r2SCAN+rVV10 gives IrSiS (1 0 0) (P21/c) a surface energy of 1.1 J/m².
DFT (r2SCAN) gives KBeSb (11-22) (P63/mmc) a surface energy of 0.6 J/m².
DFT (r2SCAN) predicts that the (010) surface of Rb3ReO5 (P21) has a surface energy of 0.3 J/m².
DFT (r2SCAN) gives CsGaOCl2 (0 1 0) (Pbcm) a surface energy of 0.1 J/m².
r2SCAN+rVV10 predicts that body-centered tetragonal NbO2 (1 3 0) (I41/a) has a surface energy of 1.5 J/m².
DFT (r2SCAN) predicts that the (213) surface of TaPdPt2 (I4/mmm) has a surface energy of 2.4 J/m².
r2SCAN+rVV10 gives ScSbO3 (0001) (R-3) a surface energy of 0.1 J/m².
DFT (r2SCAN) gives SrBeSi (11-24) (P63/mmc) a surface energy of 1.0 J/m².
r2SCAN+rVV10 predicts that the (110) surface of CaGeSe2 (Pm) has a surface energy of 0.4 J/m².
DFT (r2SCAN) predicts that Ni2CrWO8 (1 0 1) (Amm2) has a surface energy of 0.6 J/m².
DFT (r2SCAN) predicts that ordered GeAs1.5P0.5 (0 1 1) (Pmm2) has a surface energy of 0.5 J/m².
r2SCAN+U gives Pb2TiO6 (1 0 0) (P42/mnm) a surface energy of 0.9 J/m².
DFT (r2SCAN) gives the (10-12) surface of RuB (P63/mmc) a surface energy of 2.2 J/m².
DFT (r2SCAN) gives Hf6CN (2-1-12) (P-31c) a surface energy of 2.1 J/m².
DFT (r2SCAN) predicts that Zr5Mo (0 1 0) (C2/m) has a surface energy of 1.7 J/m².
DFT (r2SCAN) predicts that LiBe2BO4 (1 1 0) (I-4) has a surface energy of 1.4 J/m².
DFT (r2SCAN) gives Au10Ga2Al33N35 (0001) (P3m1) a surface energy of 0.8 J/m².
r2SCAN+rVV10 predicts that Li2BeSnTe4 (1 0 1) (Pc) has a surface energy of 0.5 J/m².
r2SCAN+rVV10 gives Tl2PdAs4Se6S2 (0 1 -1) (P-1) a surface energy of 0.3 J/m².
DFT (r2SCAN) gives the (010) surface of SiO2 (Cc) a surface energy of 1.3 J/m². In experiments on SiO2 (phase not stated), the mean surface energy is 0.3 J/m².
DFT (r2SCAN) gives CaGe2 (11-22) (P-3m1) a surface energy of 0.7 J/m².
r2SCAN+rVV10 gives Ag3SnGe3SiP6 (1 3 0) (Cm) (remark: may be polar) a surface energy of 1.0 J/m².
DFT-PBEsol predicts that CaLaAg2O4 (1 0 3) (P4/mmm) (remark: perhaps lowered by a distortion) has a surface energy of 0.4 J/m².
DFT (r2SCAN) predicts that SrAg2Si2 (1 0 1) (I4/mmm) has a surface energy of 1.0 J/m².
DFT (r2SCAN) gives Zr3Os4Al (11-20) (R-3m) a surface energy of 2.5 J/m².
DFT (r2SCAN) gives Mg2HgZnSb4 (0 1 0) (Pc) a surface energy of 0.3 J/m².
DFT (r2SCAN) predicts that the (11-21) surface of BiCu2BS4 (P3121) has a surface energy of 0.3 J/m².
DFT (LDA) predicts that ErMg2Hg3 (10-11) (P-3m1) has a surface energy of 1.0 J/m².
r2SCAN+rVV10 predicts that Cd2In6Sn2AsP9 (1 1 -1) (P2) (remark: may be polar) has a surface energy of 0.9 J/m².
DFT (r2SCAN) predicts that Ir3Si2 (11-23) (R-3c) has a surface energy of 1.9 J/m².
DFT (r2SCAN) gives RbBaSr3MgSbTe4 (1 1 2) (P4/nmm) a surface energy of 0.4 J/m².
r2SCAN+rVV10 gives C5H8ON2F4 (0 0 1) (C2/c) a surface energy of 0.2 J/m².